Simulation summary

compound  symmetry  case  method  remark  result
TaMnPt₆ intermetallic  P4/mmm  -  PBEsol+DMFT  -  largest persistent d-electron local moment in the paramagnet 4.135 Bohr magnetons; maximum short-time (τ = 0) d-shell moment 4.210 Bohr magnetons
gallium aluminum nitride Ga₂AlN₃  Cc  neutral Ga vacancy (site 1 of 2), 36-atom cell, chemical potentials of the pure elements  HSE06 hybrid DFT  doubtful: it includes the strain energy of another functional's geometry  energy of formation 7.85 eV
chalcopyrite MgSiAs2  I-42d  V substituting for Mg, 1 in 10  mTASK  -  total spin magnetic moment of the cell 3 Bohr magnetons; highest spin magnetic moment among all atomic sites 2.776 Bohr magnetons
V₃Pd₅ intermetallic  Cmmm  Ti replacing vanadium (next to 8 Pd and 4 V), substitution level 1/12  HSE06 hybrid DFT  -  density of states N(E) averaged over approximately E_F ± 0.4 eV 0.731 states/eV per atom
nickel germanide Ni₃Ge₂  Pmma  -  MACE-MPA-0 (machine-learned potential)  -  atomic volume 13.0 A^3/atom
Ir₇NiSn₄ intermetallic  C2/m  -  r2SCAN meta-GGA  -  atomic volume 15.8 A^3/atom
calcium lead bromide Ca₂PbBr₆  -  Se replacing Br (next to 1 Ca and 2 Pb) in a sheet, substitution level 1/18  TASK  -  total spin magnetic moment of the cell 1 Bohr magnetons; highest spin magnetic moment among all atomic sites 0.432 Bohr magnetons
Sr5CaSSe3Te2  Cm  -  r2SCAN meta-GGA  -  harmonic mean of the directional hole effective masses 0.453 m0; mixing energy relative to Ca₆SSe₃Te₂ and Sr₆SSe₃Te₂ in the C2/m structure 14.85 meV/atom